First-principles data

r²SCAN gives Co-for-Si substitution at the (131) twin interface in TiSi$_2$ with the C54 structure (one solute per 0.73 nm² of boundary, lattice parameters ordered a < b < c) (remark: not checked against measurements) a segregation energy from a substitutional site in bulk TiSi2 (negative if bound) (most stable site) of -1.22 eV.

r²SCAN predicts that an atom of aluminum in place of silicon at the coherent boundary between the (001) face of C54 TiSi$_2$ and the O-terminated (0001) face of α-quartz SiO$_2$ (in place of Si, 3.4 Å from the interface plane, 0.59 nm² per solute atom, 1:1 surface-cell supercell match, 0.1° in-plane twist, strain of -2.9% and -3.4% applied to SiO$_2$, a < b < c) (remark: not checked against measurements; an idealized interface, with no sites tried inside the SiO2) has a segregation energy from a substitutional site in bulk TiSi2 (negative if bound) of -0.23 eV.

PBEsol predicts that Mn replacing Si at the Ru(0001)/C54 TiSi$_2$(001) coincidence interface (one solute atom every 0.79 nm², ruthenium strained 2% and 1.4% to fit a 1:3 ratio of surface cells at 29.9° rotation, in the setting with a shortest and c longest) (remark: not checked against measurements; an idealized interface, with no sites tried inside the Ru) has a segregation energy from a substitutional site in bulk TiSi2 (negative if bound) (most stable site) of -0.87 eV.

r2SCAN+rVV10 gives Co substituting for Si at the coincidence interface of C54 TiSi2(001) with two sheets of graphene (substituting for Si 2.0 Å from the interface plane, one solute atom per 0.59 nm², matched at 1:4 surface cells, rotated by 0.1°, graphene strained by -2.8% and -3.4%, with a the shortest axis and c the longest) (remark: not checked against measurements; an idealized interface, with no sites tried inside the graphene) a segregation energy from a substitutional site in bulk TiSi2 (negative if bound) of -2.17 eV.

PBEsol predicts that Ru in place of Ti at the coincidence-lattice heterointerface of C54 TiSi$_2$(001) and Si-terminated 3C-SiC(111) (one solute atom per 0.59 nm², matched at 3:7 surface cells, rotated by 10.7°, SiC strained by 1.6% and 1%, with a the shortest axis and c the longest) (remark: not checked against measurements; an idealized interface, with no sites tried inside the SiC) has a segregation energy from a substitutional site in bulk TiSi2 (negative if bound) (most stable site) of -0.75 eV.